Compound  Space group  Theory  Result
zircon-type VYO<sub>4</sub>  -  r2SCAN+rVV10  energy of formation -3.3 eV per atom
BrF  P2<sub>1</sub>2<sub>1</sub>2<sub>1</sub>  r2SCAN+rVV10  net moment 0.0 μB per atom